OH-terminated amorphous Al₂O₃ (7.2 OH nm⁻²), reaction O-H* + MoOF4 → O-MoOF3* + HF at a full inhibitor layer of bis(dimethylamino)dimethylsilane (bound by SiMe2(NMe2)2 + H* → SiC4H12N* + C2H7N; 1.8 per nm²), 1.11 nm² surface unit cell
functional: r2SCAN+rVV10
remark: one patch of a glass that a learned potential made; the slab has a lower form
Bader charge of the reacting O atom at the transition state: -1.28 e
Bader charge of the reacting H atom at the transition state: 0.67 e
Bader charge of the reacting Mo atom at the transition state: 2.98 e
Bader charge of the reacting F atom at the transition state: -0.74 e

hydroxylated tetragonal SrTiO3(001), SrO-ended, with 3.3 OH that bridge two Sr and 3.3 lattice OH per nm², etch step *Sr + *OH + HF(g) + NH3(g) → *Sr-F + H2O(g) + NH3(g) (HF turning OH into H2O, with NH3 as the proton's relay, with its F going to Sr), surface unit cell of 1.21 nm²
functional: r2SCAN+rVV10
remark: the saddle covers only a later part of the step; the saddle may be that of another motion; the surface is metastable, as it has a lower form
Bader charge of the reacting O atom at the transition state: -1.33 e
Bader charge of the reacting F atom at the transition state: -0.82 e
Bader charge of the reacting N atom at the transition state: -1.18 e

Cu₂O(100) surface bearing 5.6 bridging OH groups per nm², representing the native oxide of copper, reaction O-H* + HfCp2Cl2 → O-Hf(C5H5)Cl2* + CpH (HfCp2Cl2 = dichlorobis(cyclopentadienyl)hafnium), 1.43 nm² surface unit cell
functional: r2SCAN+rVV10
Bader charge of the reacting O atom at the transition state: -1.20 e
Bader charge of the reacting H atom at the transition state: 0.33 e
Bader charge of the reacting Hf atom at the transition state: 2.35 e

SiOCH, modeled as methylated amorphous SiO₂ with 2.8 Si-CH₃ and 1.4 OH per nm², reaction O-H* + BuCN → O-(BuCN·H)* (BuCN = pentanenitrile), 1.45 nm² surface unit cell
functional: r2SCAN+rVV10
remark: one patch of a glass that a learned potential made; the slab may have a lower form
Bader charge of the reacting O atom at the transition state: -1.51 e
Bader charge of the reacting H atom at the transition state: 0.57 e
Bader charge of the reacting C atom at the transition state: 1.03 e
Bader charge of the reacting N atom at the transition state: -1.35 e

β-Si3N4(0001) with 6.0 OH and 6.0 NH per nm², reaction O-H* + Hf(MeCp)2Me2 → O-Hf(MeCp)Me2* + MeCpH (Hf(MeCp)2Me2 = dimethylbis(methylcyclopentadienyl)hafnium), 1.50 nm² cell
functional: r2SCAN+rVV10
remark: the slab has a lower form
Bader charge of the reacting O atom at the transition state: -1.58 e
Bader charge of the reacting H atom at the transition state: 0.18 e
Bader charge of the reacting Hf atom at the transition state: 2.23 e

OH-terminated amorphous Ta₂O₅ (4.7 OH nm⁻²), reaction O-H* + Ru(EtCp)2 → O-Ru(EtCp)* + EtCpH (Ru(EtCp)2 = bis(ethylcyclopentadienyl)ruthenium) at a full inhibitor layer of acetylacetone (enol) (bound by Hacac + OH* → C5H7O2* + H2O; 3.1 per nm²), less one molecule per cell,, 1.27 nm² surface unit cell
functional: r2SCAN+rVV10
remark: one patch of a glass that a learned potential made; the slab has a lower form
Bader charge of the reacting O atom at the transition state: -1.25 e
Bader charge of the reacting H atom at the transition state: 0.44 e
Bader charge of the reacting Ru atom at the transition state: 0.79 e
Bader charge of the reacting C atom at the transition state: -0.20 e

amorphous HfO2 with 6.7 OH per nm², carrying the product of O-H* + RuCp2 → O-Ru(C5H5)* + CpH, reaction Ru(C5H5)* + H2 → RuH(C5H5)* + H* (with that H on an atom that held the fragment), 1.19 nm² surface unit cell
functional: r2SCAN+rVV10
remark: one patch of a glass that a learned potential made
Bader charge of the reacting O atom at the transition state: -1.29 e
Bader charge of the reacting Ru atom at the transition state: 0.76 e

bare W(110), reaction [C4H10O3P]H* + HfCp(NMe2)3 → [C4H10O3P]Hf(C5H5)(NMe2)2* + HNMe2 (HfCp(NMe2)3 = (cyclopentadienyl)tris(dimethylamido)hafnium) at a full inhibitor layer of butylphosphonic acid (bound by BuPO3H2 → PC4H10O3* + ½ H2; 5.4 per nm²), less one molecule per cell,, 1.48 nm² cell
functional: r2SCAN+rVV10
remark: an unconfirmed saddle; the reference layer relaxed to a lower form
Bader charge of the reacting O atom at the transition state: -1.49 e
Bader charge of the reacting H atom at the transition state: 0.59 e
Bader charge of the reacting Hf atom at the transition state: 2.34 e
Bader charge of the reacting N atom at the transition state: -1.24 e

bare Ru(0001) surface, reaction RuO4 → RuO3* + O* at a full inhibitor layer of HCOOH (bound by HCOOH → CHO2* + ½ H2; 7.6 per nm²), 1.57 nm² surface unit cell
functional: r2SCAN+rVV10
remark: other bonds change too
Bader charge of the reacting O atom at the transition state: -0.93 e

OH-terminated amorphous TiO₂ (4.1 OH nm⁻²), reaction [C2H3O2]* + TiCl4 → Cl* + [C2H3O2]TiCl3* at a full inhibitor layer of acetic acid (bound by AcOH + OH* → C2H3O2* + H2O; 4.1 per nm²), less one molecule per cell,, 1.46 nm² surface unit cell
functional: r2SCAN+rVV10
remark: one patch of a glass that a learned potential made
Bader charge of the reacting O atom at the transition state: -1.26 e
Bader charge of the reacting Cl atom at the transition state: -0.61 e

bare Co(0001) surface, reaction EtOH → OEt* + H* (by O-H scission; EtOH = ethanol), 0.84 nm² surface unit cell
functional: r2SCAN+rVV10
Bader charge of the reacting O atom at the transition state: -1.04 e
Bader charge of the reacting H atom at the transition state: -0.01 e

O-terminated TiN(111) with 1 ML O on the sites of the next N layer and H on 1/3 of the O atoms, reaction Mo(CO)6 → Mo(CO)5* + CO, 0.93 nm² surface unit cell
functional: r2SCAN+rVV10
remark: the saddle may be that of another motion
Bader charge of the reacting O atom at the transition state: -1.23 e
Bader charge of the reacting Mo atom at the transition state: 1.38 e
Bader charge of the reacting C atom at the transition state: 1.18 e

bare Cu(111) surface, reaction [C4H9O3P]H* + Hf(MeCp)2Me(OMe) → [C4H9O3P]Hf(MeCp)2(OMe)* + CH4 (Hf(MeCp)2Me(OMe) = methoxo(methyl)bis(methylcyclopentadienyl)hafnium) at a full inhibitor layer of butylphosphonic acid (bound by BuPO3H2 → PC4H10O3* + ½ H2; 5.4 per nm²), less one molecule per cell,, 1.48 nm² surface unit cell
functional: r2SCAN+rVV10
remark: the reference layer relaxed to a lower form
Bader charge of the reacting O atom at the transition state: -1.50 e
Bader charge of the reacting H atom at the transition state: 0.47 e
Bader charge of the reacting Hf atom at the transition state: 2.29 e
Bader charge of the reacting C atom at the transition state: -0.49 e